DFT results

Task: estimate the r2SCAN (VASP, relaxed) result for the antimony dopant replacing germanium at site 3 of atomic plane 1 (coordinated by 2 Ge and 2 Si) at the interface between Si0.5Ge0.5 and amorphous Ti0.50(Si,Ge)0.50, sample 7.
Answer: energy of segregation from the bulk -1.27 eV, change in electron Schottky barrier height -0.266 eV and volume increase due to the dopant 13.1 Å³